Compound, Space group, Method, Formation enthalpy [eV per atom]
CrMn4Rh10Ga5, R-3m, r2SCAN, -0.66
Cu₃GaPd₁₂, #123, r2SCAN, -0.16
BaIr₂P₂, #154, r2SCAN, -0.98
H₂NaPd, #123, r2SCAN, -0.30
AuNaO₄Pd, #74, r2SCAN, -0.63
Rh₅TaZn₄, #123, r2SCAN, -0.51
AlAsNi₁₄, #123, r2SCAN, -0.11
CoP4, P21/c, r2SCAN, -0.31